First-principles data

[r²SCAN] YZn11Ga (space group C2/m): mean Bader basin volume (Y) = 16.3 Å³, mean Bader basin volume (Zn) = 15.1 Å³, mean Bader basin volume (Ga) = 16.6 Å³